Within r²SCAN, Li2CuBr4 (C2/m) is found to have a ρ of 4.07 g/cm^3, an energy above the convex hull of competing phases of 19 meV atom⁻¹ and a cohesive energy of 2.93 eV/atom.

When Nb2N (hexagonal close-packed, P63/mmc) is measured, the density is 8.08 g/cm³ (pycnometry). Within r²SCAN+rVV10, Nb2N (P-3m1) is found to have a ρ of 8.13 g/cm^3, a cohesive energy of 7.08 eV/atom and a density of states at the Fermi level of 0.399 per eV per atom.